DFT results

orthorhombic Au2Pt2La (Immm) by vdW-DF => V/N 22.0 Å3/atom
SrCaPt6Ga4 (P6/mmm) by AM05 => V/N 17.7 Å3/atom
orthorhombic NiPd2Te2 (Ibam) by MACE-MPA-0 (machine-learned potential) => V/N 18.7 Å3/atom
cubic V12AsP3 (Fm-3) by PBEsol => V/N 12.1 Å3/atom